Calculated properties

Calculations on BaPbZr₂O₆ [P4mm, #99] with MACE-MPA-0 (machine-learned potential) (remark: without LO-TO splitting) yield a highest phonon wavenumber at q = 0 (without LO–TO splitting) of 723 cm⁻¹.
With PET-OMat-S (machine-learned potential), we obtain for Ag₃Ni₃Sn₂ [Pm, #6] (remark: without LO-TO splitting) a highest phonon wavenumber at q = 0 (without LO–TO splitting) of 217 cm⁻¹.